Computed values

Compound & Space group & System & Functional & Unit cell dimension a [Å] & Cell parameter along the c axis [Å] & Mean distance between the dopant and its 3 nearest neighbours [Å] & ΔV/V (per-atom volumes) [%] \\
\hline
stishovite (SiO2) & P42/mnm & N substituting for O, 12.5% N & LDA & 4.182 & 2.692 & 1.793 & 1.653 \\